Simulation summary

Formula; Space group; System; Functional; Remark; Result
Mg6La2Ge3; -; (10-10)-oriented film, ≈7-Å-thick layer with the outermost Ge substituted by Si, indices in the ordered crystal's lattice basis; HSE06; -; calculated band gap 0.00 eV
Y2AuZn3Ga4; No. 21; Cd incorporated on the Ga sublattice (site 1 of 3), 1/12 substitution; r2SCAN+SOC; doubtful: it includes the strain energy of another functional's geometry; substitution energy 0.39 eV
NbSn2PtTe8; No. 10; -; r2SCAN+D3(BJ); -; density of states within about 0.4 eV of the Fermi level 0.510 states/eV per atom
Mg3ZnGe2Si2O12; P1; -; vdW-DF-C09; -; mean electron mass 0.39 m_e
Ti4W4C5; No. 160; Zr incorporated on the Ti sublattice (3-fold site), 1/8 substitution; r2SCAN; -; substitution energy 0.37 eV
TaNbMoMn (110) surface; No. 99; 11.0 Å thick layer; HISS; -; calculated band gap 0.00 eV
LiBC; No. 194; Zn incorporated on the B sublattice, 1/18 substitution; PET-OMAD-S (machine-learned potential); -; substitution energy 4.81 eV
LaZnPO; P4/nmm; (101) surface, 10.9 Å film; HSEsol+SOC; -; ionization energy 3.16 eV